Simulation summary

LAK on r2SCAN geometries predicts that an O vacancy with one H 3.1 Å away (charge 0; as H on metal; the missing O was bonded to 1 In, 1 Ga and 2 Zn; the metals nearest to the vacant site are Zn at 1.9 Å, In at 2.2 Å, In at 2.4 Å, Ga at 2.7 Å and Ga at 3.4 Å) in amorphous In-Ga-Zn-O (In:Ga:Zn = 4:2:3) (remark: not checked against measurements; a learned potential made the glass; it may ionize in a larger cell; this form is never the stable one in HSE06) has a standard deviation of the whole ESR pattern from In, Ga and H hyperfine splittings of 335.5 mT, a standard deviation of the whole ESR pattern from In, Ga and H hyperfine splittings (without the nucleus that adds most) of 25.7 mT and a participation ratio of the spin (as a share of a cell of about 170 atoms) of 0.054.

r2SCAN gives an O vacancy holding one H (charge 0; as H on metal; the missing O was bonded to 2 In and 1 Ga; nearest metals In at 1.7 Å, In at 2.1 Å, Ga at 2.9 Å, Zn at 3.0 Å and Ga at 3.1 Å) in amorphous InGaZnO4 of low density (5.53 g/cm³) (remark: not checked against measurements; a learned potential made the glass; it may ionize in a larger cell; this form is never the stable one in HSE06) a standard deviation of the whole ESR pattern from In, Ga and H hyperfine splittings of 456.8 mT, a standard deviation of the whole ESR pattern from In, Ga and H hyperfine splittings (without the nucleus that adds most) of 12.3 mT and a participation ratio of the spin (as a share of a cell of about 170 atoms) of 0.038.

LAK on r2SCAN geometries gives an O vacancy with one H 3.4 Å away (charge 0; as H on metal; the missing O was bonded to 3 In and 1 Zn; the metals nearest to the vacant site are Ga at 1.7 Å, In at 1.8 Å, In at 2.3 Å, Zn at 2.9 Å and In at 3.6 Å) in amorphous In-Ga-Zn oxide (In:Ga:Zn = 2:1:1) (remark: not checked against measurements; a learned potential made the glass; this form is never the stable one in HSE06) a standard deviation of the whole ESR pattern from In, Ga and H hyperfine splittings of 111.4 mT, a standard deviation of the whole ESR pattern from In, Ga and H hyperfine splittings (without the nucleus that adds most) of 50.0 mT and a participation ratio of the spin (as a share of a cell of about 170 atoms) of 0.039.